BPN2F2 [P21] was studied in optB86b-vdW, where its calculated density equals 2.73 g/cm3 and its E_hull (compound itself excluded from the hull) equals 40 meV per atom.